{"compound": "TaLaBa2O6", "space_group": "R-3, #148", "system": "-1.5% uniaxial strain parallel to [0001]", "method": "PBE", "total energy per atom referenced to zero strain [meV atom⁻¹]": 1.583, "uniaxial stress (tension positive) [GPa]": -1.951}
{"compound": "Ni3Pt3GeSi5", "space_group": "Pm, #6", "system": "sheared by +1.2% between the [010] and [001] axes", "method": "SevenNet-0 (machine-learned potential)", "total energy per atom referenced to zero strain [meV atom⁻¹]": -0.238, "shear stress component [GPa]": -0.381}
{"compound": "Cd5S2Se2Te", "space_group": "I-4m2, #119", "system": "-1.5% uniaxial strain parallel to [001]", "method": "PET-OMat-S (machine-learned potential)", "total energy per atom referenced to zero strain [meV atom⁻¹]": 0.490, "uniaxial stress (tension positive) [GPa]": -0.356}
{"compound": "ZnCd2Te3", "space_group": "I-4m2, #119", "system": "-3% biaxial strain in (001), no Poisson relaxation", "method": "Stillinger-Weber (force field)", "total energy per atom referenced to zero strain [meV atom⁻¹]": 19.79, "half-trace of the in-plane stress tensor (compression negative) [GPa]": -3.449}
{"compound": "Hg5Se4Te", "space_group": "I-4m2, #119", "system": "+1% uniaxial strain parallel to [100]", "method": "MACE-MPA-0 (machine-learned potential)", "total energy per atom referenced to zero strain [meV atom⁻¹]": 0.381, "uniaxial stress (tension positive) [GPa]": 0.379}
{"compound": "rock salt LaSb", "system": "biaxial ε∥ = +1.5%, (001) plane", "method": "PET-OMat-S (machine-learned potential)", "total energy per atom referenced to zero strain [meV atom⁻¹]": 6.014, "half-trace of the in-plane stress tensor (compression negative) [GPa]": 1.755}
{"compound": "NbTaHf2C4", "space_group": "C2/m, #12", "system": "biaxial ε∥ = -0.5%, (001) plane", "method": "PET-OMat-S (machine-learned potential)", "total energy per atom referenced to zero strain [meV atom⁻¹]": 1.102, "half-trace of the in-plane stress tensor (compression negative) [GPa]": -2.986}
{"compound": "TiHfS4", "space_group": "P-3m1, #164", "system": "+2% biaxial strain in (0001), no Poisson relaxation", "method": "optB88-vdW", "total energy per atom referenced to zero strain [meV atom⁻¹]": 8.541, "half-trace of the in-plane stress tensor (compression negative) [GPa]": 3.166}